With r2SCAN+rVV10, we obtain for TaTl2KS4 (#31) a S 3p orbital occupancy per atom of 4.7 and a VBM-referenced center of mass of the occupied S 3p partial DOS of -1.98 eV.
Calculations on Ni6Sr3Si2P4 (#71) with r2SCAN meta-GGA yield an interband contribution to ε2 at 3 eV of 6.4 and an interband contribution to ε2 at 5 eV of 6.5.
Calculations on CuLaCaS3 (#62) with r2SCAN shifted to the HSE06 gap yield a refractive index along the a axis at 589 nm of 2.83, a refractive index for 589 nm light polarised parallel to the b-axis of 2.78 and an index of refraction for c-polarized light (589 nm) of 2.82.
Calculations on GaNi7Sb2As2 (#139) with r2SCAN meta-GGA yield a Ni 3d orbital occupancy per atom of 8.9, a Ni 3d-band center vs. EF (occupied states) of -2.04 eV, a Ga 4s orbital occupancy per atom of 1.3, a Ga 4s-band center vs. EF (occupied states) of -7.55 eV, a Ga 4p orbital occupancy per atom of 2.6 and a Ga 4p-band center vs. EF (occupied states) of -4.07 eV.
Calculations on MnCu2SbO4 (#164) with r2SCAN+U yield a magnitude of the Mn spin magnetic moment with spin-orbit coupling of 3.89 μ_B and a total spin magnetization with SOC of 4.00 μB per formula unit.
Calculations on Rh4RuSc5 (#123) with r2SCAN meta-GGA yield a mean Sc Bader volume of 10.1 Å3, a mean Ru Bader volume of 22.8 Å3 and a mean Rh Bader volume of 22.9 Å3.
With r2SCAN meta-GGA, we obtain for Al2Ti3O (#213) an intraband plasma frequency of 1.66 eV, a Fermi-surface rms average of vF of 1.90 ×10⁵ m/s and a bulk resistivity × electron mean free path of 37.2 ×10⁻¹⁶ Ω m².
With r2SCAN meta-GGA, we obtain for ScCoRhSi2 (I-4m2) a calculated energy gap of 0.0 eV.
With r2SCAN meta-GGA, we obtain for Rh3Sc (#139) an interband contribution to ε2 at 3 eV of 17 and an interband contribution to ε2 at 5 eV of 7.8.
With r2SCAN+U, we obtain for V3O4F2 (#12) a V 3d orbital occupancy per atom of 3.0, a VBM-referenced center of mass of the occupied V 3d partial DOS of -2.96 eV, an O 2p orbital occupancy per atom of 4.9, a VBM-referenced center of mass of the occupied O 2p partial DOS of -4.26 eV, a F 2p orbital occupancy per atom of 5.6 and a VBM-referenced center of mass of the occupied F 2p partial DOS of -6.42 eV.
Calculations on Mg3Ca5 (#65) with r2SCAN meta-GGA yield a colour parameter L* of 85, a CIE 1976 a* coordinate of 3, a b* (CIELAB color) of 9 and a C*ab of 10.
Calculations on CdPb2O2IBr (#8) with r2SCAN+rVV10 shifted to the HSE06 gap yield a photon energy at which the direct absorption coefficient reaches 1 μm⁻¹ of 3.25 eV, a calculated absorption onset relative to the band gap of 0.27 eV, a photon energy at which the direct absorption coefficient reaches 10 μm⁻¹ of 3.94 eV, a linear absorption coefficient (direct transitions, 589 nm) of 0.00 per μm and a maximum theoretical PV efficiency for a 0.5-micrometer-thick absorber (direct absorption only) of 2.1 %.
Calculations on AuFe4Zr (#216) with r2SCAN meta-GGA yield an average net Bader charge per Zr atom of 1.59 e, an average net Bader charge per Fe atom of -0.14 e and an average net Bader charge per Au atom of -1.02 e.
With r2SCAN meta-GGA, we obtain for Zn2Au2Mg (#139) a bare Drude plasma energy of 6.89 eV, a minimum Drude plasma frequency over polarization directions of 6.68 eV, an energy of the lowest plasmon mode of 9.07 eV, a localized surface plasmon resonance quality factor −ε1/ε2 at 633 nm of 1.5, an αs (opaque sample) of 23 % and a visible light transmittance of a 10 nm film of 28 %.
Calculations on TaHfCAs (#186) with r2SCAN meta-GGA yield an As 4s-band center vs. EF (occupied states) of -11.79 eV, an As 4p orbital occupancy per atom of 3.7 and an As 4p-band center vs. EF (occupied states) of -3.80 eV.
Calculations on C9H14N4O3 (#7) with r2SCAN+rVV10 shifted to the HSE06 gap yield a RI (long-wavelength limit) of 1.64, a high-frequency dielectric constant of 2.70, an index of refraction n for 589 nm light of 1.67, a double refraction at long wavelengths of 0.107, a Δn(589 nm) of 0.115 and a νd of 42.
Calculations on YLaCs2Se4 (#10) with r2SCAN+rVV10 shifted to the HSE06 gap yield an index of refraction at 589 nm for light polarized perpendicular to the ab-plane of 2.33, a refractive index for 589 nm light polarised parallel to the b-axis of 2.43 and a refractive index along the a axis at 589 nm of 2.44.
Calculations on KLiPaSe3 (Cmcm) with r2SCAN+rVV10 shifted to the HSE06 gap yield a RI (long-wavelength limit) of 2.20, a high-frequency dielectric constant of 4.85, an index of refraction n for 589 nm light of 2.31, a double refraction at long wavelengths of 0.178, a Δn(589 nm) of 0.216 and a photon energy at which the direct absorption coefficient reaches 1 μm⁻¹ of 2.61 eV.
Calculations on GaZnPtRh (#216) with r2SCAN meta-GGA yield an average net Bader charge per Rh atom of -0.46 e, an average net Bader charge per Pt atom of -0.93 e, an average net Bader charge per Zn atom of 0.62 e and an average net Bader charge per Ga atom of 0.78 e.
With r2SCAN meta-GGA, we obtain for Y3In2Al2 (C2/m) an enthalpy of formation of -0.5 eV atom⁻¹.
Calculations on Ir3Ce (#166) with r2SCAN meta-GGA yield a N(EF) including spin-orbit coupling of 0.90 per eV per atom.
Calculations on Al6Co5Cr (#65) with r2SCAN meta-GGA yield a ρλ figure of merit along the worst transport axis of 28.3 ×10⁻¹⁶ Ω m² and a spin polarization of the current of 37 %.
Calculations on Pd4FeCr (#123) with r2SCAN meta-GGA yield a Cr 3d orbital occupancy per atom of 4.9, a Cr 3d-band center vs. EF (occupied states) of -2.02 eV, a Fe 3d orbital occupancy per atom of 6.5, a Fe 3d-band center vs. EF (occupied states) of -3.51 eV, a Pd 4d orbital occupancy per atom of 9.3 and a Pd 4d-band center vs. EF (occupied states) of -3.06 eV.
Calculations on SnInO2F (#99) with r2SCAN+rVV10 yield an enthalpy of formation of -1.9 eV atom⁻¹.